LDA gives NbW [#227] (remark: without LO-TO splitting) a highest optical phonon frequency at Γ of 256 cm-1.
PBEsol gives CdRhF6 [#148] (remark: without LO-TO splitting) a highest optical phonon frequency at Γ of 591 cm-1.
PBEsol gives La4CuIn3 [#25] (remark: without LO-TO splitting) a highest optical phonon frequency at Γ of 169 cm-1.
BEEF-vdW predicts that Li2RuIn [#216] (remark: without LO-TO splitting) has a highest optical phonon frequency at Γ of 468 cm-1.